Simulation summary

Crystal	Symmetry	System	Method	Remark	Result
α-Al2O3	R-3c	Sb on Al's site, charge -3, spin 1/2, about C1 symmetry, nucleus: O with 4 Al at 1.86 to 2.06 Å, 2.92 Å from the atom with the most spin	PBEsol on HSE06 geometries	this charge is never the stable one	isotropic ¹⁷O hyperfine constant A_iso -42.6 MHz; b(¹⁷O) in A∥ = a + 2b -5.78 MHz; ¹⁷O quadrupole coupling constant 3.21 MHz; site spin magnetisation (Voronoi-cell integration) 0.046 electrons
α-quartz SiO2	P3221	interstitial Cu, charge 0, spin 1/2, about C2 symmetry, nucleus: O with 2 Si at 1.63 to 1.64 Å and 1 Cu at 2.15 Å, 2.15 Å from the atom with the most spin, mean of 2 alike	r²SCAN on HSE06 geometries	this charge is never the stable one; in a test radical the isotropic part was over 25% off the all-electron value	isotropic ¹⁷O hyperfine constant A_iso -25.9 MHz; b(¹⁷O) in A∥ = a + 2b -1.99 MHz
monoclinic HfO₂	P2₁/c	Cr substitutional on Hf, charge 0, spin 1, about C1 symmetry, nucleus: O with 1 Cr at 1.80 Å and 2 Hf at 2.14 to 2.18 Å, 1.8 Å from the atom with the most spin	r²SCAN on HSE06 geometries	in a test radical the isotropic part was over 25% off the all-electron value	isotropic ¹⁷O hyperfine constant A_iso 4.87 MHz; b(¹⁷O) in A∥ = a + 2b -6.27 MHz